{"formula": "orthorhombic C6Nb5Ta2Ti", "sg": "Amm2", "xc": "DFT (PBEsol)", "N(E) within ~0.4 eV of E_F [states/eV per atom]": 0.446, "energy relative to the composition-weighted average of Ti3TaC3 and Nb3TaC3 in their Cmcm forms [meV atom⁻¹]": -6.771}
{"formula": "tetragonal Ga4Ir3Pt", "sg": "P4/mmm", "case": "neutral antisite Ga on the Ir sublattice (next to 8 Ga, 5 Ir and 1 Pt), 32-atom cell", "xc": "r2SCAN meta-GGA", "average outward displacement of the defect's nearest neighbors [Å]": 0.022, "maximum host-atom displacement [Å]": 0.331}
{"formula": "tetragonal MgPd6Sc", "sg": "P4/mmm", "case": "neutral missing Mg atom, 32-atom cell, from the pure elements", "xc": "HSE06 hybrid DFT", "remark": "doubtful: it includes the strain energy of another functional's geometry", "energy of formation [eV]": 3.5}
{"formula": "Mg2YSi2", "sg": "P2/m", "case": "Sb substituting for Si, 1 in 12", "xc": "PET-MAD-S 1.6 (machine-learned potential)", "ΔE_sub [eV]": 0.3}